{"formula": "AuLaOS", "sg": "No. 67", "xc": "DFT (PBEsol)", "E_f [eV per atom]": -2.06}
{"formula": "Al7CaSr2", "sg": "No. 115", "xc": "DFT (PBEsol)", "E_f [eV per atom]": -0.16}
{"formula": "Al4Au2PtPdCa2", "sg": "No. 38", "xc": "HSE06 hybrid DFT", "E_f [eV per atom]": -0.81}
{"formula": "CuPt4Ba2Ge3", "sg": "No. 115", "xc": "DFT-LDA", "remark": "doubtful: it includes the strain energy of another functional's geometry", "E_f [eV per atom]": -0.67}
{"formula": "TaTi5", "sg": "P6/mmm", "xc": "DFT-LDA", "remark": "doubtful: it includes the strain energy of another functional's geometry", "E_f [eV per atom]": 0.05}
{"formula": "In2Ni4Au3", "sg": "No. 12", "xc": "SevenNet-l3i5 (machine-learned potential)", "E_f [eV per atom]": -0.08}
{"formula": "CoMoNb", "sg": "No. 8", "case": "Cm order", "xc": "DFT (PBEsol)", "E_f [eV per atom]": 0.11}
{"formula": "Hf4InC2Bi", "sg": "No. 187", "xc": "MACE-MPA-0 (machine-learned potential)", "E_f [eV per atom]": -0.71}
{"formula": "Pb2FeMn3F12", "sg": "No. 5", "xc": "r²SCAN+rVV10", "E_f [eV per atom]": -2.68}
{"formula": "Cu12Si5", "sg": "No. 155", "xc": "PET-OMat-S (machine-learned potential)", "E_f [eV per atom]": -0.02}
{"formula": "InW2C", "sg": "No. 194", "xc": "PET-OMat-S (machine-learned potential)", "E_f [eV per atom]": 0.18}
{"formula": "Mo3Nb", "sg": "Cmcm", "xc": "PET-OMat-S (machine-learned potential)", "E_f [eV per atom]": -0.07}
{"formula": "hexagonal zinc indium sulfide", "sg": "No. 164", "xc": "PET-OMat-S+D3(BJ) (machine-learned potential)", "E_f [eV per atom]": -0.66}
{"formula": "NiCo6Ge4", "sg": "No. 156", "xc": "r2SCAN meta-GGA", "remark": "doubtful", "E_f [eV per atom]": -0.01}
{"formula": "CuCo2Zr3", "sg": "No. 65", "xc": "optB88-vdW", "E_f [eV per atom]": -0.25}
{"formula": "Ir6VTa", "sg": "No. 187", "xc": "MACE-MPA-0 (machine-learned potential)", "E_f [eV per atom]": -0.52}